| compound | symmetry | system | method | remark | result |
|---|---|---|---|---|---|
| zircon-type ZrSiO₄ | - | La replacing Zr neighboring an O vacancy, charge +2, spin 1/2, about C1 symmetry, nucleus: La with 7 O at 2.28 to 2.44 Å, part of the defect, 4.85 Å from the atom with the most spin | HSE06 | the defect's images may have set the spin's place; the isotropic part lacks core polarization | ¹³⁹La isotropic hyperfine coupling constant 12.8 MHz; anisotropic HF constant b of ¹³⁹La (defined by A∥ = a + 2b) 7.84 MHz |
| uncovered (110) face of tungsten | - | C atom (bonded to 3 H and C) of intact adsorbed EtI, coverage 0.88 × 10¹⁴ cm⁻² | PBEsol ΔSCF on r2SCAN+rVV10 geometries | not checked against measurements; at best metastable, as a reacted form is lower | core-level C 1s binding-energy shift (relative to C bonded to 3 H and C in gaseous EtI, after adding the adsorbate-free surface's work function) -1.33 eV |
| W/o-HfO₂/W stack in short circuit ((001)-oriented Pca2_1 film, (110)-oriented metal) | - | 8 cation planes thick, bcc W strained to fit the film, abrupt single-domain model, polarization counted from cubic fluorite, with 1/2 H added for each outermost cation at its top interface | PBEsol on r2SCAN+rVV10 geometries | not checked against measurements | polarisation-induced change in mean electron barrier Δφ_n (both interfaces, up state minus down state) -0.12 eV; [E(P↑) − E(P↓)]/A -0.11 J/m² |
| HF-mediated scission, with H₃O⁺ present, of the Ge-Ge σ bond in GeH₂(OH)-GeH₃ in water (cluster model of germanium) | - | explicit solvation by 3 extra waters, 1 molar etchant in preassociated form, direct channel, not via an adduct | LC-ωPBE-D3(BJ)/SMD//B3LYP-D4 | this method missed its lab check | Gibbs free energy of the reactant complex relative to the separated reactants at 25 °C 18.2 kJ mol⁻¹; Gibbs energy of activation Δ‡G at 25 °C referenced to the separated reactants (Ge–F bond making, Ge–Ge bond breaking, 3 hydrogen transfers) 169.5 kJ mol⁻¹; relative Gibbs energy of the post-reaction complex (25 °C, separated reactants as zero) 2.6 kJ mol⁻¹ |
| baddeleyite-type hafnium dioxide | - | C replacing O neighboring Si replacing Hf, oxygen site having 4 hafnium neighbours, mean distance 2.20 Å, excess of spin-up over spin-down worth 0 μB at charge 0 and 1 μB at charge -1 | HISS | it has rearranged away from the named sites; one charge is never the lowest (negative U); a lower electronic state was found; such values missed their lab check | vertical excitation energy from the defect level to the CBM, initial charge state -1 4.85 eV |
| product complex of the gas-phase abstraction MoH2Cp2 + F → MoHCp2 + HF | - | total electron spin 1/2 | ωB97M-V//ωB97X-D3(BJ) | not checked against measurements | H_rel (298 K, separated reactants as zero) -322.9 kJ mol⁻¹ |
| carbon on the nitrogen site near the Al₂O₃/GaN(0001) interface | - | distance from interface 1 1.5 Å, within GaN, (0001) Ga-face in contact with Al₂O₃ | TASK | one site in one model; includes a wider rearrangement of the stack; its depth differs with its charge; the same calculation in HSE06 missed its lab check | (+3/-1) charge transition level above the VBM of GaN 0.06 eV |
| hexagonal lanthanum(III) oxide | - | Al replacing La neighboring Y replacing La, charge -1, spin 1/2, about Cs symmetry, nucleus: Y with 7 O at 2.20 to 2.99 Å and 1 Al at 3.19 Å, part of the defect and with the most spin | PBEsol on HSE06 geometries | the isotropic part lacks core polarization | ⁸⁹Y Fermi contact coupling a_iso -9.19 MHz; Y-89 axial HFCC b (A∥ = a_iso + 2b) -1.16 MHz |
| hydroxylated wurtzite ZnO(0001) with 5.6 bridging OH/nm² | - | reaction O-H* + Ti(OiPr)4 → O-Ti(OiPr)3* + iPrOH (first ligand exchange), 1.08 nm² surface cell | r2SCAN+rVV10 | this method missed its lab check on barriers; the polar slab has an unscreened field | energetic span δE, max(E_j − E_i) with state j after state i, desorption included 0.96 eV |
| In_1 on clean RuO₂(110) | - | no chemical reaction with the support | PBEsol | the same calculation in r2SCAN+rVV10 missed its lab check; the slab's magnetism may be an artefact | adatom binding energy E_b, free-atom reference (positive = bound) 3.08 eV |
| CHCHCCHCHC adsorbed on Rh(100) | - | - | RPBE//rev-vdW-DF2 | the same calculation in rev-vdW-DF2 missed its lab check | formation energy (reference species: CH₄(g), H₂(g)) 7.33 eV |
| gaseous Mo(C2H4)(CO)3 | - | name: tricarbonyl(ethylene)molybdenum | binary-encounter-Bethe (BEB) theory on G0W0 levels//ωB97X-D3(BJ) | not checked against measurements | electron-impact total ionization cross section (TICS) at 50 eV 20.1 Å²; electron-impact total ionization cross section (TICS) at 70 eV 21.5 Å²; electron-impact total ionization cross section (TICS) at 100 eV 21.2 Å²; electron-impact total ionization cross section (TICS) at 200 eV 17.3 Å²; electron-impact total ionization cross section (TICS) at 500 eV 10.4 Å²; electron-impact total ionization cross section (TICS) at 1000 eV 6.36 Å² |
| the reactant complex of the gas-phase protolysis SnCl4 + CH3C(O)OH → Sn(CH3C(O)O)Cl3 + HCl | - | singlet | ωB97X-D3(BJ) | - | ΔS(298 K, 1 bar) relative to separated reactants -144.2 J/(mol K); net Hirshfeld charge on the first reactant moiety -0.15 e |
| SiH3(NMe2) adsorbed on α-cristobalite SiO2(101) with 4.9 OCH3 per nm² | - | intact molecule, surface coverage 0.61 nm^-2 | r2SCAN+rVV10 | at best metastable, as a reacted form is lower in r2SCAN+rVV10 | Q_Bader(adsorbate), net 0.02 e; adsorption-induced vacuum level shift 0.09 eV |
| (Zn, Ge) co-doped layered hexagonal GaN with 12.5% Zn and 12.5% Ge on the cation sites, layers held flat | - | fully relaxed, single Ga₃₆Zn₆Ge₆N₄₈ SQS | HSE06 on r2SCAN+rVV10 geometries | this method missed its lab check | calculated electronic band gap (counting any defect levels) 2.0 eV |
| MoCl on Si-terminated Mo₃Si(110) with 5.9 preadsorbed Si atoms per nm² | - | surface cell area 1.35 nm² | r2SCAN+rVV10//rev-vdW-DF2 | the same calculation in rev-vdW-DF2 missed its lab check on clean surfaces | formation energy, ΔE_form, using solid Mo, HCl gas and H₂ gas as references -0.58 eV; adsorption energy penalty vs. the clean surface (positive = weaker binding) 0.23 eV |
| single F-for-O substitution in an amorphous oxide with cation composition In:Ga:Zn = 3:1:2 | - | O site, original bond lengths 1.80 Å (Ga), 2.07 Å (In), 2.24 Å (In) | HISS | a learned potential made the glass; not checked against measurements; one site in one model | Fermi level, counted upwards from the conduction band minimum, at which the ion takes two electrons and parts into a neutral O vacancy and a distant ion (charge +1) 0.09 eV |
| WO₃ in the amorphous state | - | reaction W-O + H2S → W-SH + H-O of one molecule with one W-O bond, attack at the W of one WO6 unit, 1.93 Å bond taken as typical, leaving O shared by 2 W with a bridging angle of 109° | PBE0-D3(BJ) on r2SCAN+rVV10 geometries | barely checked against measurements; a learned potential made the glass; its cells are open ones, with large voids; probably about 0.2 eV too low, to judge by coupled cluster on molecules; the search is unsure in glasses with a metal; the attacked bond doesn't fully break; a higher saddle may lie on the way | relative TS energy ΔE_TS (w.r.t. the gas-phase reactant and guest-free glass) 0.71 eV; barrier to reaction from the molecule's energetically most favourable state beside the bond 1.26 eV |
| α-aluminium oxide | R3̄c | Hf replacing Al neighboring an Al vacancy, charge state -1, total spin 1/2, approximate point group C1 | DD-PBE0 on HSE06 geometries | - | N↑ − N↓ summed over all Al atoms -0.02 electrons; N↑ − N↓ summed over all Hf atoms 0.00 electrons; N↑ − N↓ summed over all O atoms 1.02 electrons |
| CH3 adsorbed on Si-terminated CoSi2(111) precovered with 2.7 Me-amd per nm² | - | 1.49 nm² cell, Me-amd: N,N'-dimethylacetamidinate | rev-vdW-DF2 | the layer has a lower arrangement that the search missed | adsorbate net charge from Bader charge analysis -0.67 e; change in work function due to adsorption 0.07 eV; highest adsorbate normal-mode frequency (harmonic approximation) 3007 cm^-1 |
| homogeneous gas-phase protolytic reaction between Nb(NH₂)Cl₄ and NH₃ producing Nb(NH₂)₂Cl₃ and HCl | - | - | r2SCAN-D4//ωB97X-D3(BJ) | the same calculation in ωB97M-V missed its lab check on transition metals' reaction enthalpies | ΔH_rxn at 298 K 50.6 kJ mol⁻¹ |
| amorphous In-Ga-Zn oxide (In:Ga:Zn = 1:4:1) | - | O atom (bonded to 3 In and 1 Ga; 3.61 Å from the defect) at interstitial H (charge -1; as a hydroxyl; nearest metals Ga at 2.2 Å, Ga at 2.7 Å, Ga at 2.7 Å, Ga at 2.8 Å and In at 3.0 Å) | r2SCAN | not checked against measurements; a learned potential made the glass; metals trap two of the electrons, and in HSE06 such forms are almost never as stable as charge +1; includes a lasting rearrangement of the glass; without the cell's charged background, about 0.2 eV higher per unit of positive charge; with the core hole its sign may differ | O 1s XPS binding energy shift (initial-state approximation) referenced to the mean of all O sites in the defect-free film -0.34 eV; defect-induced initial-state shift in the O 1s binding energy of the same atom -0.28 eV |
| gaseous Cu(OAc) | - | name: (acetato)copper | binary-encounter-Bethe (BEB) theory on G0W0 levels//ωB97X-D3(BJ) | not checked against measurements | ionization rate constant K_iz for Maxwellian electrons at T_e = 2 eV 2.5e-16 m³/s; ionization rate constant K_iz for Maxwellian electrons at T_e = 3 eV 2e-15 m³/s; ionization rate constant K_iz for Maxwellian electrons at T_e = 5 eV 1.3e-14 m³/s; ionization rate constant K_iz for Maxwellian electrons at T_e = 10 eV 7.2e-14 m³/s |
| SiO₂-covered Si₃N₄ | - | Si atom (bonded to 3 O at 1.63 to 1.65 Å and 1 Si at 2.43 Å; 1.4 Å from the defect's centre; 4.5 Å into the amorphous SiO2 from the interface) at an O vacancy (charge 0; 5.2 Å into the amorphous SiO2 from the interface) in a stack | HSE06 ΔSCF | atoms' shifts narrowly missed their lab check; one small model of the interface; the frozen core made Si's shifts 12% too large in test molecules | defect-induced shift in the Si 2p binding energy of the same atom -0.61 eV |
| amorphous 2:3:1 indium-gallium-zinc oxide | - | O atom (neighbours Zn at 1.96 Å (which has 4 O), In at 2.02 Å (4 O), In at 2.08 Å (5 O)), sample 7, generated by quenching, no defect introduced, smeared by 1 eV, energy axis anchored to the peak position measured for ZnO | r2SCAN with half a core hole | such values missed their lab check; a learned potential made the glass | O K-edge absorption threshold (taken at a cross-section of 0.25 Mb) 531.44 eV; spectral centroid E_c of the oxygen K-edge absorption in the range 528 to 548 eV 538.60 eV; O K-edge XAS peak position (1st of 5 peaks) 533.1 eV; position of the 2nd of 5 oxygen K-edge absorption peaks 534.9 eV; energy of the 3rd of 5 absorption maxima at the oxygen K edge 537.1 eV; photon energy of the 4th of 5 absorption maxima at the oxygen K edge 540.9 eV |
| niobium disilicide (NbSi₂) | P6₂22 | vacancy-mediated migration of K, Si-site substitutional–vacancy pair, vacancy also on the Si site | RPBE on r2SCAN geometries | the same calculation in r2SCAN missed its lab check | E_a for diffusion at constant c_v 0.23 eV |
| gaseous Sc(NH2)(OEt)2 | - | name: amidodiethoxoscandium | binary-encounter-Bethe (BEB) theory on Hartree-Fock orbitals with an ωB97M-V threshold | not checked against measurements | electron-impact total ionization cross section (TICS) at 70 eV 19.6 Å²; electron-impact total ionization cross section (TICS) at 100 eV 19.4 Å²; electron-impact total ionization cross section (TICS) at 200 eV 15.9 Å²; electron-impact total ionization cross section (TICS) at 500 eV 9.54 Å²; electron-impact total ionization cross section (TICS) at 1000 eV 5.84 Å² |
| zinc-blende ZnS | F4̄3m | S-on-Zn antisite defect, spin-polarized, total moment 0 μB at charge state 0 and 1 μB at charge state -1 | HSE06 + one-dimensional multiphonon theory | the carrier changes its orbital on the way; one vibration describes it poorly; from an extrapolated curve; such values missed their lab check badly, and real capture can be far faster | direct multiphonon-emission cross section for conduction-band electron capture at 300 K, q = 0 1.8e-15 cm²; direct multiphonon-emission cross section for conduction-band electron capture at 150 K, q = 0 3.2e-15 cm²; direct multiphonon-emission cross section for conduction-band electron capture at 450 K, q = 0 1.3e-15 cm²; electron trapping coefficient at 300 K via direct multiphonon emission, trap charge state 0 prior to capture 4.8e-08 cm³/s; activation energy of the electron capture cross-section near 300 K, charge state 0 -0.02 eV |
| periodically repeated stack of (001)-oriented TiO₂ and SnO₂ layers on a common anatase lattice | - | I4̄m2 phase, 5/1 cation-layer periodicity, no external stress | r2SCAN+rVV10 | not checked against measurements | CN_eff(Sn) 5.7; largest tin shift from the ideal position 0.00 Å; largest oxygen shift from the ideal position 0.17 Å |
| nickel monosilicide (NiSi) | Pnma | chlorine atoms randomly occupying silicon lattice sites, concentration 6% on the silicon sublattice, 3.1 per 100 sites overall | PBEsol | - | minimum interatomic distance r_min for Cl-Cl pairs 2.95 Å; smallest separation between any chlorine atom and its nearest silicon neighbour 2.79 Å; smallest separation between any chlorine atom and its nearest nickel neighbour 2.20 Å; minimum interatomic distance r_min for Si-Si pairs 2.55 Å; smallest separation between any silicon atom and its nearest nickel neighbour 2.21 Å; minimum interatomic distance r_min for Ni-Ni pairs 2.50 Å |
| luzonite Ga3AlAs4 | P-43m | Ag on Ga's site, an ordered alloy | DD-RSH-CAM | - | d_min(Ag–As), q = +1 2.58 Å; off-center distance of the Ag dopant, charge state +1 0.01 Å; d_min(Ag–As), q = 0 2.52 Å; off-center distance of the Ag dopant, charge state 0 0.07 Å; d_min(Ag–As), q = -1 2.52 Å; off-center distance of the Ag dopant, charge state -1 0.01 Å |
| O diffusion along the coincidence interface of Cu(111) with Al-terminated wurtzite AlN(0001) | - | near-coincidence 13:9 cell, rotated through 13.9°, AlN layer under -2.2% and -2.2% in-plane strain | r2SCAN | this method missed its lab check; an idealized interface | ΔE_sub of O relative to the most stable O state there 0.62 eV; ΔE(O_i) relative to the most stable O state there 0.00 eV |